Cu₂CoScO₅ (C2/c) / r²SCAN+U / volumetric mass density 5.31 g/cm^3 / decomposition energy (negative if stable) 74 meV per atom